First-principles data

Q: What does r2SCAN give for Sr₇Sn(BO₃)₆ in R3̄?
A: The V/N is 13.0 Å³ per atom.

Task: estimate the r²SCAN+U result for Ba₂VO₄ in I4/mmm.
Answer: shear modulus G 51 GPa and elastic modulus 131 GPa

Q: What does r²SCAN+rVV10 give for GaSiAsO₅ in P1?
A: The enthalpy of formation is -2.19 eV per atom.

Task: estimate the r²SCAN+U result for LaMnHfO₅ in P2₁.
Answer: V/N 13.2 Å³ per atom

Task: estimate the r²SCAN+U result for LaCuO3 in R-3c.
Answer: shear modulus G 70 GPa and elastic modulus 186 GPa

Q: What does r2SCAN give for Ag2PtZrO5 in Pmn21?
A: The net spin moment is 0.00 Bohr magnetons per atom.

Q: What does r²SCAN+U+rVV10 give for MnSnVO₆ in P2/c (remark: the magnetic order is undecided)?
A: The max. atomic moment is 3.96 Bohr magnetons, the magnetic polarization J is 0.49 T and the energy by which FM order is favored over the best competing order is 0.0 meV per magnetic atom.

Q: What does PBEsol+DMFT at 600 K, paramagnetic give for TiVN₂ in I4₁/amd (double counting: following, bands: pbesol, kelvin: 600)?
A: The DMFT bandgap Eg in the PM phase is 0.0 eV, the largest persistent on-site moment along one axis in the paramagnetic DMFT solution is 1.90 Bohr magnetons and the maximum DMFT instantaneous local moment √⟨m_z²⟩ is 2.37 Bohr magnetons.

Task: estimate the r2SCAN result for BaMgCo₂N₂ in P4₂/mcm.
Answer: max. atomic moment 1.52 Bohr magnetons, magnetic polarization J 0.00 T and energy by which FM order is favored over the best competing order -295.3 meV per magnetic atom

Task: estimate the r2SCAN result for BaIn2ZrSe6 in C2.
Answer: V/N 30.8 Å³ per atom

Q: What does r²SCAN+rVV10 give for Ge₃As₄ in P4/nmm?
A: The V/N is 19.8 Å³ per atom.

Task: estimate the r²SCANh result for BaSrVWO₆ in R3̄.
Answer: net spin moment 0.00 Bohr magnetons per atom

Task: estimate the r2SCAN result for ThZr₃Pt₄ in Pmc2₁.
Answer: shear modulus G 48 GPa and elastic modulus 130 GPa

Q: What does PBEsol give for V11Mn8Al5 in C2/m?
A: The V/N is 12.3 Å³ per atom.

Q: What does OFR2 give for B2 PdCu in Pm3̄m?
A: The average energy of the filled Cu d states is -1.96 eV.

Task: estimate the r2SCAN result for Bi₂IrO₅ in C2/c (remark: the magnetic order is undecided).
Answer: max. atomic moment 0.30 Bohr magnetons, magnetic polarization J 0.00 T, absolute value of the spin polarization at EF 0.00 % and energy by which FM order is favored over the best competing order -1 meV per magnetic atom

Q: What does r2SCAN give for Th11Os14Ta4B2O20 in P4/mmm?
A: The ρ_calc is 13.79 g/cm^3, the E_compound − E_competing phases is 47 meV atom⁻¹, the cohesive energy (E_coh) is 8.04 eV per atom and the DOS at the Fermi level is 0.37 per eV per atom.

Task: estimate the r²SCAN+rVV10 result for Cd3SeS2 in Fdd2.
Answer: net spin moment 0.00 Bohr magnetons per atom

Task: estimate the r2SCAN result for YCo₃Ag₃ in I4/mmm.
Answer: ρ_calc 8.45 g/cm^3, E_compound − E_competing phases 181 meV atom⁻¹, cohesive energy (E_coh) 3.81 eV per atom and DOS at the Fermi level 0.74 per eV per atom

Q: What does r²SCAN+rVV10 give for MgMnTa₂Se₆ in P1?
A: The ρ_calc is 6.64 g/cm^3, the E_compound − E_competing phases is 60 meV atom⁻¹, the cohesive energy (E_coh) is 4.80 eV per atom and the DOS at the Fermi level is 0.35 per eV per atom.

Q: What does r2SCAN give for VFe₄Co₃Be₁₆ in P4̄3m?
A: The shear modulus G is 152 GPa and the elastic modulus is 341 GPa.

Q: What does r²SCAN linear response, Monte Carlo give for CuTcO₃ in Cc?
A: The T_N (linear response) is 383 K.

Task: estimate the r²SCAN+rVV10 result for TcCCl₇ in Amm2.
Answer: max. atomic moment 2.07 Bohr magnetons, magnetic polarization J 0.00 T, absolute value of the spin polarization at EF 0.00 % and energy by which FM order is favored over the best competing order -15 meV per magnetic atom

Task: estimate the r2SCAN result for Ti₃Ta₂Fe₁₀Sn₅ in I4/mmm.
Answer: bulk modulus 142 GPa

Task: estimate the PBEsol+DMFT at 600 K with a fixed double counting result for LuYMn₄ in I4̄m2 (double counting: fixed, bands: pbesol, kelvin: 600).
Answer: minimum of the magnetic-ion character at the VBM and at the CBM (DMFT, 0 if gapless or if the gap is set by a wide band) 0.00 %

Q: What does r²SCAN+U+rVV10 give for FeNbO₂F₄ in P3̄?
A: The ρ_calc is 4.07 g/cm^3 and the E_compound − E_competing phases is 13 meV atom⁻¹.

Q: What does HSE06 give for zinc-blende SrO in F-43m?
A: The calculated smallest direct gap is 4.79 eV.
In experiments on SrO (phase not stated), the smallest direct gap is 5.79 eV (2 K, at X).

Q: What does r²SCAN+rVV10 give for a (1 0 0) slab of SbBr in P2₁/m?
A: The specific surface energy is 0.16 J/m2.

Q: What does r2SCAN give for Cu2RuO6 in P-1?
A: The net spin moment is 0.00 Bohr magnetons per atom.

Q: What does r2SCAN give for Cu3Zn2O5 in P-4m2?
A: The ρ_calc is 5.96 g/cm^3, the E_compound − E_competing phases is 40 meV atom⁻¹ and the cohesive energy (E_coh) is 3.96 eV per atom.

Task: estimate the r2SCAN result for BaCoRuO₅ in P4₂/mmc.
Answer: V/N 15.1 Å³ per atom

Task: estimate the r2SCAN result for Y₂Ge in R3̄ (remark: the magnetic order is undecided).
Answer: max. atomic moment 0.15 Bohr magnetons, magnetic polarization J 0.01 T, absolute value of the spin polarization at EF 8 % and energy by which FM order is favored over the best competing order -1 meV per magnetic atom